formula  system  method  remark  result
the reaction AlH3(N(CH3)3)* → AlH2(N(CH3)3)* + H* on Al/Rh-terminated RhAl(110) precovered with 11.9 F per nm²  1.01 nm² cell  RPBE//rev-vdW-DF2  the surface itself rearranges; the layer rearranges into a lower form than its reference; an adsorbed state may be short-lived; it may split as it lands; the layer has a lower arrangement that the search missed; the saddle has no imaginary mode on a rigid slab; counts from the reactant's rearranged layer; may include a further rebuilding of the surface; the saddle is mainly another motion than the bond's breaking  energy barrier for the surface reaction from the adsorbed initial state 0.23 eV
hydroxylated monoclinic HfO2 (-111) with terminal and bridging OH densities of 2.3 and 2.3 nm⁻² respectively  reaction O-H* + NbCl5 → O-NbCl4* + HCl (first ligand exchange), 1.31 nm² supercell  rev-vdW-DF2//r²SCAN+rVV10  not checked against measurements  overall reaction energy at the most favourable site found (isolated reactants → isolated products) -1.81 eV
clean (10-10) surface of GaN  C atom (bonded to O, and to N and Ga of the surface) of intact adsorbed CO, 1.01 nm⁻² coverage  r²SCAN on r²SCAN+rVV10 geometries  -  ground-state Bader charge of C 1.27 e; q_Bader(C) with the core hole (hole charge included) 0.28 e; Bader electron gain ΔN of the adsorbate in response to core ionization (overestimates the transferred charge) 1.26
bixbyite In2O3  N–vacancy complex (N_O–V_In), indium site having 6 oxygen neighbours, mean distance 2.19 Å, excess of spin-up over spin-down worth 0 μB at charge +2 and 1 μB at charge +1  HSE  it has rearranged away from the named sites; one charge is never the lowest (negative U); the host also self-traps holes; such barriers missed their lab check, and real ones can be far lower  classical thermal barrier for hole capture from the 1D configuration-coordinate model, starting charge state +1 0.16 eV